Calculations on Hf2Zr3Au3B [P6_3/mcm] with PBE yield a volume of 19 Å³ per atom.
With r2SCAN, we obtain for CsCl-type RuAl a bulk modulus of 223 GPa. In the lab, RuAl (Pm-3m) shows a bulk modulus of 208 GPa.
With r2SCAN, we obtain for LiMnPdSi [F-43m] a magnetization M of 1.0 μB/atom.
Calculations on Ba3Cd4Zn6Al2 [I4/mmm] with r2SCAN yield a volume of 24 Å³ per atom.
Calculations on Ca2RuH6 [Fm-3m] with r2SCAN yield a ρ_calc of 3.35 g/cm³, an E_hull (compound itself excluded from the hull) of -265 meV/atom and a cohesive energy E_c of 3.43 eV/atom. Measurements on it find a density of 3.32 g/cm³ (fluorite-type metal lattice).
With r2SCAN, we obtain for VSeS [P3m1] a volume of 20 Å³ per atom.
With HSE06, we obtain for FeZrO3F2 [C2/c] an E_g (HSE06) of 2.18 eV.
Calculations on RbLuCdF6 [P-3] with HSE06 yield a calculated direct gap E_g^dir of 6.83 eV.
With r2SCAN, we obtain for NaPtBi [P2_13] a volume of 27 Å³ per atom.
Calculations on Li5CSe2 [C2/m] with r2SCAN yield a magnetization M of 0.0 μB/atom.
Calculations on LiSiN [Cmcm] with r2SCAN+rVV10 yield a magnetization M of 0.0 μB/atom.
With r2SCAN, we obtain for CeRh3B [Pm-3m] a highest magnetic moment on any atom of 0.30 Bohr magnetons, a volume magnetization μ_0M of 0.03 T, an abs((N_↑ − N_↓)/(N_↑ + N_↓)) at E_F of 87 % and a ferromagnetic stabilization energy relative to the lowest competing magnetic order of 3 meV per magnetic atom.
With HSEsol, we obtain for NaSrBi [P-62m] a magnetization M of 0.0 μB/atom.
Calculations on NbReSe4 [Cm] with r2SCAN+rVV10 yield a formation energy of -0.7 eV/atom.
Calculations on Cd3ZnS4 [P-43m] with an optimally tuned hybrid (PBE-based, with a spin-orbit correction) yield a calculated energy difference ΔE_g between the smallest direct and fundamental band gaps using the optimally tuned (OT) hybrid of 0.00 eV.
Calculations on CuSi2BN4 [I-42m] with HSE06 yield a calculated direct gap E_g^dir of 3.99 eV.
Calculations on NaCaLaF6 [P3] with HSE06 yield a volume of 13 Å³ per atom.
Calculations on CsBaBr3 [Pnma] with r2SCAN yield a formation energy of -2.3 eV/atom.
With r2SCAN+rVV10, we obtain for LiBaAgS2 [I-4m2] a magnetization M of 0.0 μB/atom.
Calculations on TiMnCuBe3 [R3m] with r2SCAN yield a highest magnetic moment on any atom of 3.11 Bohr magnetons, a volume magnetization μ_0M of 0.36 T, an abs((N_↑ − N_↓)/(N_↑ + N_↓)) at E_F of 92 % and a ferromagnetic stabilization energy relative to the lowest competing magnetic order of 247 meV per magnetic atom.
With r2SCAN, we obtain for Mn2SbAs [P-3m1] a volume of 20 Å³ per atom.
With r2SCAN, we obtain for Na2RhP [P4/nmm] a modulus of rigidity (G) of 19 GPa and an E of 46 GPa.
Calculations on MgZnS2 [Pna2_1] with PBE yield a calculated direct gap E_g^dir of 2.76 eV.
Calculations on YMgAl4 [P63mc] with r2SCAN yield a volume of 19 Å³ per atom.